Calculated properties

- rhombohedral Bi (0001) in R-3m, 7.8-Å-thick slab: DFT-LDA (remark: doubtful: it includes the strain energy of another functional's geometry) surface energy per unit area 0.3 J/m2; vs experimental value: Bi (phase not stated): mean surface energy 0.55 J/m² (523 K, approximate value)
- TiHfN2 (110) in P4/mmm, 6.5-Å-thick slab: r²SCAN (remark: doubtful: it includes the strain energy of another functional's geometry) surface energy per unit area 1.5 J/m2
- CdO (110) in Fm-3m, 8.5-Å-thick slab: GGA-PBE surface energy per unit area 1.2 J/m2; vs experimental value: CdO (Fm-3m): mean surface energy 0.5 J/m² (rough surface enthalpy from heat of dissolution of powder, heat of solution calorimetry)
- clinopyroxene MgGeO3 in C2/c, (001) surface, 7.7 Å film: PBE+D3(BJ) (remark: doubtful: it includes the strain energy of another functional's geometry) surface energy per unit area 1.5 J/m2
- C54 TiGe2 in Fddd, (010) surface, 4.3 Å film: DFT-LDA (remark: doubtful: it includes the strain energy of another functional's geometry) surface energy per unit area 1.7 J/m2
- rock-salt AgBr in Fm-3m, (001) surface, 5.8 Å film: GGA-PBE surface energy per unit area 0.1 J/m2
- OsLiO3 (11-20) in R-3c, 7.6-Å-thick slab: MACE-MPA-0 (machine-learned potential) surface energy per unit area 1.3 J/m2
- HgZn4Se3Te2 in R3m, (11-20) surface, 4.2 Å film: r²SCAN surface energy per unit area 0.2 J/m2
- Zr3C2N (10-10) in P-31m, 14.6-Å-thick slab: MACE-MPA-0 (machine-learned potential) surface energy per unit area 2.6 J/m2
- Al3Ga2As4Sb (11-20) in R3m, 6.1-Å-thick slab: PET-MAD-S 1.6 (machine-learned potential) surface energy per unit area 0.8 J/m2
- NaCl-type LiH (110), 4.2-Å-thick slab: GGA-PBE surface energy per unit area 0.8 J/m2
- CuO (101) in P4_2/mmc, 7.7-Å-thick slab: PET-OMat-S (machine-learned potential) surface energy per unit area 0.7 J/m2
- Al5Ag2 (11-20) in R-3m, 7.2-Å-thick slab: r²SCAN (remark: doubtful: it includes the strain energy of another functional's geometry) surface energy per unit area 1.0 J/m2
- InGa3P4 in P3m1, (11-20) surface, 5.9 Å film: GGA-PBE surface energy per unit area 0.6 J/m2
- cuprite (Cu2O), (111) slab, 9.7-Å-thick slab: MACE-MPA-0 (machine-learned potential) surface energy per unit area 0.8 J/m2
- Tl2CdGeTe4 in I-42m, (100) surface, 12.5 Å film: PW91 (remark: doubtful: it includes the strain energy of another functional's geometry) surface energy per unit area 0.2 J/m2
- AlLaO3 (100) in I4/mcm, 8.1-Å-thick slab: PW91 (remark: doubtful: it includes the strain energy of another functional's geometry) surface energy per unit area 1.4 J/m2
- ZrHfO4 (100) in Pmmn, 3.6-Å-thick slab: GGA-PBE surface energy per unit area 0.8 J/m2
- monoclinic KO3Cl (010), 11.2-Å-thick slab: MACE-MPA-0 (machine-learned potential) surface energy per unit area 0.3 J/m2
- Cd2SeTe (11-20) in P3m1, 4.5-Å-thick slab: GGA-PBE surface energy per unit area 0.2 J/m2
- Ba-122 (Fe2BaAs2), (101) slab, 7.6-Å-thick slab: r²SCAN (remark: doubtful: it includes the strain energy of another functional's geometry) surface energy per unit area 1.2 J/m2
- Al2NiRu (110) in P4/mmm, 10.5-Å-thick slab: r²SCAN surface energy per unit area 2.1 J/m2
- AlInAs2 (11-20) in P3m1, 8.3-Å-thick slab: r²SCAN surface energy per unit area 0.6 J/m2
- Ni3Co (0001) in P6_3/mmc, 8.0-Å-thick slab: SevenNet-l3i5 (machine-learned potential) surface energy per unit area 2.2 J/m2
- TiZr2HfN2 (010) in Amm2, 11.5-Å-thick slab: GGA-PBE surface energy per unit area 2.2 J/m2
- Ni2Co3Ru (11-20) in P3m1, 5.1-Å-thick slab: PET-OMat-S (machine-learned potential) surface energy per unit area 2.5 J/m2
- Ni2FeMn (110) in P4mm, 3.5-Å-thick slab: MEAM (force field) surface energy per unit area 1.9 J/m2
- NiCo (11-20) in R-3m, 4.9-Å-thick slab: DFT-LDA (remark: doubtful: it includes the strain energy of another functional's geometry) surface energy per unit area 3.3 J/m2
- Ti2TaC3 (010) in Immm, 4.4-Å-thick slab: PET-MAD-S 1.6 (machine-learned potential) surface energy per unit area 2.0 J/m2
- α-cristobalite SiO2 (001), 10.7-Å-thick slab: GGA-PBE surface energy per unit area 1.9 J/m2; vs experimental value: SiO2 (phase not stated): mean surface energy 0.287 J/m²
- ZnCd2Te3 (010) in Imm2, 6.7-Å-thick slab: PET-MAD-S 1.6+D3(BJ) (machine-learned potential) surface energy per unit area 0.4 J/m2
- Ga2Sc2Li (100) in P4/mbm, 13.7-Å-thick slab: PET-MAD-S 1.6 (machine-learned potential) surface energy per unit area 1.4 J/m2